CsCoCl4 (space group P21/c, no. 14) was studied in r2SCAN+U, where its ΔEf equals -1.24 eV/atom.
Within DFT-r2SCAN, Ca2MgMoO6 (space group R3, no. 146) is found to have a theoretical density of 4.24 g/cm3, an energy relative to competing phases of 23 meV/atom and a crystal binding energy relative to isolated atoms of 5.72 eV/atom.
Rh2IrZn5 (space group Pnma) was studied in r2SCAN+rVV10, where its shear modulus G equals 52 GPa and its modulus of elasticity in tension equals 143 GPa.
Within r2SCAN+rVV10, CaCuF4 (space group I4/mcm, no. 140) is found to have a theoretical density of 4.05 g/cm3, an energy relative to competing phases of -14 meV/atom and a crystal binding energy relative to isolated atoms of 4.74 eV/atom.
RbCoGe2O6 (space group P-31m, no. 162) was studied in r2SCAN+rVV10, where its net magnetization equals 0.00 μ_B/atom.
Within DFT-r2SCAN, Cs3Cr3Sn2Bi6Sb (space group Pm, no. 6) is found to have a theoretical density of 6.29 g/cm3, a crystal binding energy relative to isolated atoms of 2.47 eV/atom and a N(EF) of 0.584 per eV per atom.
Within DFT-r2SCAN, Cs3RbTe2 (space group Pmc21) is found to have a mean atomic volume of 51.5 Å³/atom.
Within DFT-r2SCAN, Sm3MgC (space group Pm-3m, no. 221) (remark: 4f moments left out) is found to have a net magnetization of 0.21 μ_B/atom.
TlAlTe2 (space group I-42d, no. 122) was studied in HSEsol, where its calculated smallest direct gap equals 2.31 eV, its theoretical density equals 6.06 g/cm3 and its energy relative to competing phases equals 82 meV/atom.
Within r2SCAN+U, Ti2O2F (space group C2/c, no. 15) is found to have a net magnetization of 0.00 μ_B/atom.
Rb2CuSbBr6 (space group I4/m, no. 87) was studied in HSEsol, where its ΔEf equals -1.12 eV/atom.
Within r2SCAN+rVV10, mercurous tungstate (Hg2WO4) (space group P2/c, no. 13) is found to have a mean atomic volume of 18.7 Å³/atom.
Fe2Zn (space group Fd-3m) was studied in DFT-r2SCAN, where its mean atomic volume equals 13.2 Å³/atom.
Experimentally, BaSi2 (P-3m1) has a density of 4.26 g/cm³ (high-pressure form, EuGe2 type). Within DFT-r2SCAN, trigonal barium disilicide is found to have a theoretical density of 4.20 g/cm3, a crystal binding energy relative to isolated atoms of 4.22 eV/atom and a N(EF) of 0.28 per eV per atom.
Within DFT-r2SCAN, Sc3FeAl3Si2 (space group P-62m, no. 189) (without spin polarization) is found to have a ΔEf of -0.64 eV/atom.
Measurements on AlF3(H2O)3 (phase not stated) find a density of 1.914 g/cm³ (298 K). AlF3·3H2O (space group Pc, no. 7) was studied in r2SCAN+rVV10, where its theoretical density equals 2.18 g/cm3, its energy relative to competing phases equals -14 meV/atom and its crystal binding energy relative to isolated atoms equals 4.18 eV/atom.